| compound | symmetry | case | method | remark | result |
|---|---|---|---|---|---|
| MgIn2HfO6 | R3 | neutral O vacancy (site 1 of 2), 40-atom cell | N12-SX | - | theoretical largest eigenvalue gap in the neighborhood of the Fermi level 3.138 eV; theoretical energy separation between the highest filled and lowest empty states 3.138 eV |
| TaNbCSe₂ | Cm | - | r²SCAN-L | - | near-Fermi-level density of states (DOS, window half-width ≈ 0.4 eV) 0.248 states/eV per atom |
| BaAg10Zn2 | P-1 | neutral Zn-on-Ag antisite (site 1 of 6), 26-atom cell | DFT (r2SCAN) | - | near-Fermi-level density of states (DOS, window half-width ≈ 0.4 eV) 0.313 states/eV per atom |
| Cs₂K₂Zn₄Sb₃P | Cm | - | hybrid DFT (HSE06) | doubtful: it includes the strain energy of another functional's geometry | ΔH_mix relative to CsKZn₂Sb₂ (P-3m1) and CsKZn₂P₂ (P-3m1) 25.15 meV/atom |
| Mg₃CdZn₂Se₆ (magnesium cadmium zinc selenide) | Cm | neutral Mg monovacancy (VMg) (site 2 of 3), 36-atom cell, μ_i = μ_i(pure element) | r²SCAN+rVV10 | - | E_f 5.37 eV |
| intermetallic TaIrCoAl | P4mm | neutral antisite Al on the Ta sublattice (AlTa), supercell size: 32 atoms | DFT (r2SCAN) | - | average nearest-neighbor outward relaxation at the defect site -0.022 Å; displacement d_max of the most displaced host atom 0.043 Å |
| Te₄O₉ | R-3 | Br at the Te position (BrTe) (6-fold site), sublattice concentration 1/8 | r²SCAN+rVV10 | - | unit-cell parameter a 9.418 Å; cell parameter along the c axis 14.30 Å; average bond length at the dopant site (6 nearest neighbors) 1.966 Å; change in cell volume per atom 1.345 % |
| cadmoselite (cadmium(II) selenide) | - | Fe at the Cd position (FeCd), sublattice concentration 1/18 | hybrid DFT (HSE06) | - | M_tot per cell 4 μB; largest atomic spin magnetic moment 3.550 μB |
| intermetallic Nb₂Pd | Fmmm | W at the Nb position (WNb), sublattice concentration 1/18 | DFT (r2SCAN) | - | near-Fermi-level density of states (DOS, window half-width ≈ 0.4 eV) 0.683 states/eV per atom |
| HfCoSi | P4/nmm | Ni substituting for Co, 1 in 8 | DFT (r2SCAN) | - | unit-cell parameter a 3.701 Å; cell parameter along the c axis 6.337 Å; average bond length at the dopant site (4 nearest neighbors) 2.331 Å; change in cell volume per atom 0.013 % |
| HfZr₃NbN₅ (hafnium zirconium niobium nitride) | I4mm | - | PET-OMAD-S (machine-learned potential) | - | formation enthalpy -1.81 eV atom⁻¹ |
| Ge₆TeSe₅ | Cm | - | DFT-LDA | doubtful: it relaxed to a cell whose proportions differ from the given one's by over 8% | theoretical largest eigenvalue gap in the neighborhood of the Fermi level 0.339 eV; theoretical energy separation between the highest filled and lowest empty states 0.339 eV |
| B₂NP | P-4m2 | - | DFT (PBEsol) | - | formation enthalpy -0.44 eV atom⁻¹ |
| GeSiC | I-4m2 | As at the Si position (AsSi), sublattice concentration 1/10 | r²SCAN+SOC | doubtful: it includes the strain energy of another functional's geometry | energy of substitution 1.44 eV |
| Sr2Zn2Sb2O | P63/mmc | neutral Li interstitial, 42-atom cell, from the pure elements | MACE-MPA-0 (machine-learned potential) | - | E_f -0.52 eV |
| Ti₃VC₃ (titanium vanadium carbide) | Cmcm | Ta at the Ti position (Ta_Ti) (site 2 of 2), sublattice concentration 1/12 | DFT (r2SCAN) | - | energy of substitution 0.07 eV |
| KNaGe₂As₂ | - | (11-20) surface slab, approx. thickness 8 Å, Li instead of the outermost Na | DFT-LDA | doubtful: the cells may differ in a second way, such as a distortion that only some of them made, so their differences needn't come from the stated change | theoretical lowest direct band-gap energy E_dir 0.944 eV |
| Ga4Al4Se7S | P3m1 | neutral Ga vacancy (site 4 of 4), 48-atom cell | r²SCAN+rVV10 | - | theoretical largest eigenvalue gap in the neighborhood of the Fermi level 1.363 eV; theoretical energy separation between the highest filled and lowest empty states 0.000 eV |
| VSnPtS₆ (vanadium tin platinum sulfide) | Cm | - | r²SCAN+D3(BJ) | doubtful: it includes the strain energy of another functional's geometry | formation enthalpy -0.65 eV atom⁻¹ |
| intermetallic MnAu₂Sn₆ | Immm | (001) face, 14.3 Å slab | optB86b-vdW | - | magnetic moment per atom 0.23 μB/atom |
| intermetallic Ag₅Cu₃ | I4mm | (100) face, 7.9 Å slab | r²SCAN+SOC | doubtful | near-Fermi-level density of states (DOS, window half-width ≈ 0.2 eV) 0.354 states/eV per atom |
| intermetallic GdPdSn | P-62m | - | DFT (r2SCAN) | - | near-Fermi-level density of states (DOS, window half-width ≈ 0.4 eV) 0.337 states/eV per atom; spin polarization around the Fermi energy 2.48 %; largest atomic spin magnetic moment 6.842 μB |
| InAu2SnBi | C2/m | - | DFT (PBEsol) | - | lowest q = 0 optical phonon frequency ν_opt (minus sign if imaginary) 17.27 cm-1 |
| vacancy-ordered double perovskite cesium hexabromohafnate | - | (111) face, 12.4 Å slab | DFT-LDA | - | E_vac − E_VBM 6.47 eV |
| Y₃CuAl₃Si₂ (yttrium copper aluminum silicide) | P-62m | (10-10) face, 17.8 Å slab | MS-B86bl | doubtful: it includes the strain energy of another functional's geometry | γ_surf 1.16 J/m2 |
| Au₈Ge (gold germanide) | I4/mmm | (110) face, 12.3 Å slab | DFT-LDA | doubtful: it includes the strain energy of another functional's geometry | γ_surf 1.64 J/m2 |
| La6OsI10 | P-1 | neutral Os-on-I antisite (site 4 of 5), 34-atom cell, from the pure elements | PET-OMat-S+D3(BJ) (machine-learned potential) | - | E_f 5.29 eV |
| vacancy-ordered double perovskite K₂RuBr₆ | - | Cl at the Br position (ClBr), sublattice concentration 1/24 | DFT (r2SCAN) | - | unit-cell parameter a 10.34 Å; average distance from the dopant atom to the nearest neighboring atom 2.333 Å; change in cell volume per atom 0.263 % |
| intermetallic SrNiCuGa | R3m | - | rev-vdW-DF2 | - | near-Fermi-level density of states (DOS, window half-width ≈ 0.4 eV) 0.549 states/eV per atom |
| intermetallic TiPd₂Au₄ | C2/m | (100) face, 13.5 Å slab | hybrid DFT (HSE06) | doubtful: it includes the strain energy of another functional's geometry | γ_surf 1.37 J/m2 |
| magnesium carbodiimide (MgCN₂) | R-3m | Ga at the Mg position (GaMg), Ga doping level: 25% | DFT (r2SCAN) | - | unit-cell parameter a 3.255 Å; cell parameter along the c axis 14.21 Å; average bond length at the dopant site (6 nearest neighbors) 2.204 Å; change in cell volume per atom 0.009 % |
| tantalum monoarsenide (TaAs) | P6₃/mmc | (11-20) face, 10.0 Å slab | DFT (r2SCAN) | - | work function Φ 4.42 eV |